First-principles data

Crystal  Symmetry  Functional  Remark  Result
ZrCuGaAl  #47  r2SCAN meta-GGA  -  resistivity × MFP, worst axis 18.0 ×10⁻¹⁶ Ω m²
Pd2Ag6Au3  P-1  r2SCAN meta-GGA  -  calculated band gap 0.00 eV
Cs$_2$PuI$_2$Br$_4$  #12  r2SCAN+U  -  average QTAIM atomic volume of Cs 41.9 Å³; average QTAIM atomic volume of Pu 19.6 Å³; average QTAIM atomic volume of I 52.2 Å³; average QTAIM atomic volume of Br 42.6 Å³
Y4P3Te  P63/mmc  r2SCAN meta-GGA  -  elastic tensor component C$_{11}$ 152 GPa; elastic tensor component C$_{12}$ 45.7 GPa; elastic tensor component C$_{13}$ 53.2 GPa; elastic tensor component C$_{33}$ 143 GPa; elastic tensor component C$_{44}$ 68.4 GPa
CaRuZn$_3$  #63  r2SCAN meta-GGA  -  bare intraband plasma frequency ħω_p 3.83 eV; smallest eigenvalue of the unscreened plasma frequency tensor 3.69 eV; lowest plasmon energy 12.77 eV; plasmonic quality factor −ε$_1$/ε$_2$ at 633 nm 0.24; solar absorptance α$_s$ (opaque) 38 %; luminous transmittance of a 10 nm thick film 23 %
Ra$_2$CuAmO$_6$  #139  r2SCAN meta-GGA  -  volume per atom 15.2 Å3/atom
La$_2$SbS$_5$  #55  r2SCAN meta-GGA  -  number of electrons in occupied 5d states per La atom 1.7; number of electrons in occupied 4f states per La atom 0.2; normalized first moment of the occupied La 4f projected density of states about E$_F$ -2.15 eV; number of electrons in occupied 5s states per Sb atom 1.7; normalized first moment of the occupied Sb 5s projected density of states about E$_F$ -9.00 eV; number of electrons in occupied 5p states per Sb atom 2.3
TiAg$_9$  #12  r2SCAN meta-GGA  -  enthalpy of formation 0.04 eV/atom
Ba$_6$Y$_2$PtRu$_3$O$_{18}$  #156  HSE06 hybrid DFT  -  calculated smallest valence-to-conduction band separation at the same k-point 1.45 eV
Ag3FeV2O8  C2/c  r2SCAN+U  -  elastic tensor component C$_{44}$ 24.2 GPa; elastic tensor component C$_{55}$ 12.9 GPa; elastic tensor component C$_{66}$ 33.1 GPa; elastic tensor component C$_{15}$ 13.2 GPa; elastic tensor component C$_{25}$ 8.3 GPa; elastic tensor component C$_{35}$ 18.2 GPa
Tl2UGeS4  P2/m  r2SCAN+rVV10  -  mean Bader charge on thallium atoms 0.59 e; mean Bader charge on uranium atoms 2.06 e; mean Bader charge on germanium atoms 0.92 e; mean Bader charge on sulfur atoms -1.04 e
CaPd$_2$Sb$_2$  #139  r2SCAN meta-GGA  -  absorptive part of the interband relative permittivity at 0.5 eV 30; absorptive part of the interband relative permittivity at 0.75 eV 16; absorptive part of the interband relative permittivity at 1 eV 9.1; absorptive part of the interband relative permittivity at 1.25 eV 8.9; absorptive part of the interband relative permittivity at 1.5 eV 11; absorptive part of the interband relative permittivity at 2 eV 12
Hf$_2$GaAl$_6$  #12  r2SCAN meta-GGA  -  electronic density of states N(E$_F$) with SO coupling 0.29 per eV per atom
Rb$_4$Ce$_3$BiS$_8$  #166  r2SCAN+rVV10  -  net magnetization 0.06 Bohr magnetons per atom
MnPd$_{10}$  #12  r2SCAN meta-GGA  -  net magnetization 0.70 Bohr magnetons per atom
AlTa$_3$S$_6$  #193  r2SCAN meta-GGA  -  calculated SOC-corrected band gap 0.00 eV
Sr$_5$Mg$_2$Sb$_5$F  #63  HSE06 hybrid DFT  -  calculated band gap 0.15 eV
Nb$_5$Mo$_4$Zn  #123  r2SCAN meta-GGA  -  enthalpy of formation -0.11 eV/atom
Cs$_3$ScAs$_2$  #72  r2SCAN+rVV10  -  energy above hull (E$_{hull}$) 0.0 meV/atom; cohesion energy 2.98 eV/atom; theoretical density 4.15 g/cm3
C$_{13}$H$_{15}$F$_5$OZn  #2  r2SCAN+rVV10  -  unsigned quadrupole coupling constant (QCC) of O 8.54 MHz; highest NQR transition frequency for O 2.39 MHz
CsAsS$_2$  #15  r2SCAN+rVV10  -  volume per atom 33.7 Å3/atom
PtSiS  #29  r2SCAN + spin-orbit coupling  -  spin-splitting energy ΔE (VB) 42 meV; spin splitting of the conduction band 80 meV
Ag4AuSn  Amm2  r2SCAN meta-GGA  -  enthalpy of formation 0.02 eV/atom
MnSn$_5$Se$_6$  #12  r2SCAN+rVV10  -  size of the spin moment per manganese atom with spin-orbit interaction included 4.41 Bohr magnetons
UPtGe  #44  r2SCAN meta-GGA  metallic, and in good metals electrons carry most of the heat  ratio of bulk to shear moduli (K/G) 2.33; longitudinal sound velocity v$_L$ 3.69 km s⁻¹; v$_t$ 1.93 km s⁻¹; Debye-averaged speed of sound 2.15 km s⁻¹; Debye temperature θ$_D$ 236 K; κ$_L$,min 0.57 W m⁻¹ K⁻¹
MnPd$_6$Ge  #123  r2SCAN meta-GGA  -  colour parameter L* 82; CIELAB red-green coordinate a* -1; b* coordinate in CIELAB colour space -1; CIE 1976 a,b chroma 2
Sr$_8$P$_5$H  #82  r2SCAN+rVV10 shifted to the HSE06 gap  -  long-wavelength limit of the optical refractive index n$_∞$ 2.63; ion-clamped dielectric constant 6.91; real refractive index (589 nm) 3.06; Δn (long-wavelength limit) 0.068; optical anisotropy Δn (589 nm) 0.130; photon energy hν at the 1 per micron onset of direct absorption 2.39 eV
Ba$_2$InRuO$_6$  #225  r2SCAN meta-GGA  -  average QTAIM atomic volume of Ba 21.6 Å³; average QTAIM atomic volume of In 10.8 Å³; average QTAIM atomic volume of Ru 9.6 Å³; average QTAIM atomic volume of O 12.5 Å³
HfMn  #221  r2SCAN meta-GGA  -  intraband plasma frequency 6.26 eV; r.m.s. Fermi speed 4.01 ×10⁵ m/s; ρλ 5.80 ×10⁻¹⁶ Ω m²; degree of transport spin polarisation 8 %
Pd$_3$Au$_8$  #12  r2SCAN meta-GGA  -  G-modulus 35.6 GPa; modulus of elasticity in tension 99.6 GPa; Poisson's ratio 0.40; theoretical density 17.1 g/cm3; bulk modulus 163 GPa; A$_U$ 0.86
Ti$_4$Fe$_3$Pd  #123  r2SCAN meta-GGA  -  number of electrons in occupied 3d states per Ti atom 2.9; normalized first moment of the occupied Ti 3d projected density of states about E$_F$ -2.08 eV; number of electrons in occupied 3d states per Fe atom 6.9; normalized first moment of the occupied Fe 3d projected density of states about E$_F$ -2.06 eV; number of electrons in occupied 4d states per Pd atom 9.1; normalized first moment of the occupied Pd 4d projected density of states about E$_F$ -4.43 eV
BaThSb$_2$  #166  r2SCAN+rVV10  -  conduction-band effective mass 0.25 m0